* AgLaNCl (space group R3m): WC calculated energy gap 1.5 eV
* tetragonal Ru₂Co₂Cu₃Al₇ intermetallic (space group P4mm): PET-OMat-S (machine-learned potential) bulk modulus B 149 GPa